First-principles data

BN (F-43m), Be on B's site next to Si on B's site, charge 0
functional: r²SCAN
remark: such values missed their lab check, which had only other elements
initial-state B 1s binding-energy shift from the perfect crystal (mean over 2 atoms 2.8 Å from the defect's centre): -0.20 eV
initial-state B 1s binding-energy shift from the perfect crystal (mean over 2 atoms 3.3 Å from the defect's centre): -0.25 eV
initial-state B 1s binding-energy shift from the perfect crystal (mean over 2 atoms 3.4 Å from the defect's centre): -0.27 eV
initial-state B 1s binding-energy shift from the perfect crystal (one atom 3.5 Å from the defect's centre): 0.36 eV
initial-state B 1s binding-energy shift from the perfect crystal (one atom 3.8 Å from the defect's centre): -0.33 eV